DFT results

formula; space group; system; method; remark; result
2-manganese tetraphosphide; -; (010)-oriented surface, 10.8 Å thick layer; DFT (PBE); doubtful; "avg. NN distance rNN 2.203 angstrom; film thickness measured between the outermost atomic centers 9.084 angstrom; shortest interatomic distance 2.131 angstrom"
HfTe5; Cmcm; sheet, 2 layers; r2SCAN+D3(BJ); -; "avg. NN distance rNN 2.882 angstrom; thickness d from the bottommost to the topmost atom 12.72 angstrom; average interlayer spacing 7.395 angstrom"
orthorhombic NiTiSi; Pnma, no. 62; (100)-oriented surface, 9.2 Å thick layer; DFT (PBE); -; "avg. NN distance rNN 2.380 angstrom; film thickness measured between the outermost atomic centers 8.882 angstrom; shortest interatomic distance 2.238 angstrom"
ZrHf2Se4STe; -; ultrathin sheet; DFT (PBE); -; "avg. NN distance rNN 2.661 angstrom; thickness d from the bottommost to the topmost atom 3.417 angstrom; lattice parameter a 3.793 angstrom; lattice constant b 19.70 angstrom; mean S–neighbor distance (3 nearest neighbors) 2.559 angstrom; mean Se–neighbor distance (3 nearest neighbors) 2.690 angstrom"
Ga3In2As5; R3m, no. 160; (11-20)-oriented surface, 4.2 Å thick layer; DFT (PBE); -; "avg. NN distance rNN 2.477 angstrom; film thickness measured between the outermost atomic centers 2.862 angstrom; shortest interatomic distance 2.430 angstrom"
barium disilicide (BaSi2); -; film, in (11-20) orientation,, approximately 10 Å thick, with Sc on the outermost Ba sites; DFT (PBEsol); -; "avg. NN distance rNN 2.682 angstrom; thickness d from the bottommost to the topmost atom 8.418 angstrom; first-neighbor distance from a substitutional site to the film's host atoms 3.166 angstrom"
SnCd2Te3; I4/mmm; (100) surface, 8.8 Å film; DFT (PBE); -; "avg. NN distance rNN 2.903 angstrom; film thickness measured between the outermost atomic centers 7.254 angstrom; shortest interatomic distance 2.859 angstrom"
yttrium chromite (YCrO3); Pnma, no. 62; (100)-oriented surface, 11.0 Å thick layer; DFT (PBEsol); not the ground state; "avg. NN distance rNN 1.985 angstrom; film thickness measured between the outermost atomic centers 10.05 angstrom; shortest interatomic distance 1.864 angstrom"
hexagonal antiperovskite Ba3NSb; -; (11-20)-oriented surface, 7.6 Å thick layer; DFT (PBE); -; "avg. NN distance rNN 2.819 angstrom; film thickness measured between the outermost atomic centers 6.708 angstrom; shortest interatomic distance 2.528 angstrom"
MoSi3C4; P3m1, no. 156; (11-20)-oriented surface, 6.2 Å thick layer; DFT (PBEsol); -; "avg. NN distance rNN 1.839 angstrom; film thickness measured between the outermost atomic centers 4.821 angstrom; shortest interatomic distance 1.775 angstrom"
CuPt-ordered GaInAs2; -; (11-20)-oriented surface, 8.3 Å thick layer; DFT (PBEsol); -; "avg. NN distance rNN 2.488 angstrom; film thickness measured between the outermost atomic centers 7.075 angstrom; shortest interatomic distance 2.434 angstrom"
CoIrGeSi; P21, no. 4; (001)-oriented surface, 4.7 Å thick layer; r2SCAN meta-GGA; -; "avg. NN distance rNN 2.304 angstrom; film thickness measured between the outermost atomic centers 2.818 angstrom; shortest interatomic distance 2.227 angstrom"
MgSn3O4; Pmm2; sheet, 2 layers; r2SCAN+D3(BJ); -; "avg. NN distance rNN 2.087 angstrom; thickness d from the bottommost to the topmost atom 7.166 angstrom; average interlayer spacing 4.878 angstrom"
TiSiN2O; Cc; (010) surface, 5.8 Å film; DFT (PBEsol); -; "avg. NN distance rNN 1.687 angstrom; film thickness measured between the outermost atomic centers 5.474 angstrom; shortest interatomic distance 1.611 angstrom"
GaInSb2; P3m1, no. 156; (11-20)-oriented surface, 4.5 Å thick layer; DFT (PBE); -; "avg. NN distance rNN 2.691 angstrom; film thickness measured between the outermost atomic centers 3.058 angstrom; shortest interatomic distance 2.646 angstrom"
Ga2SeS; P3m1; sheet, 1 layer; PBE+D3(BJ); -; "avg. NN distance rNN 2.420 angstrom; thickness d from the bottommost to the topmost atom 4.750 angstrom; lattice parameter a 3.691 angstrom"